* orthorhombic I7 Nb3 (space group No. 64): r²SCAN+rVV10 E$_{form}$ -0.62 eV atom⁻¹
* orthorhombic Ga1 O2 Sr5 (space group No. 65), (010) surface plane: r2SCAN E$_{vac}$ − E$_F$ 2.20 eV